K2MgSn (P21/m), temperature: 300 by r2SCAN → phonon thermal conductivity along the c axis at 300 K from r2SCAN Boltzmann transport calculations 0.66 W/m-K
B7Cu16In8Se32Y (P-4), temperature: 300 by r2SCAN → phonon thermal conductivity along the c axis at 300 K from r2SCAN Boltzmann transport calculations 1.01 W/m-K